{"formula": "Cd₅Se₂Te₃", "sg": "I-4m2, No. 119", "xc": "DFT-PBE", "effective mass of electrons [m0]": 0.04}
{"formula": "BaSr₂Ti₃O₉", "sg": "P4/mmm, No. 123", "case": "+3% uniaxial strain along [110], other dimensions held", "xc": "LAK", "effective mass of electrons [m0]": 0.65}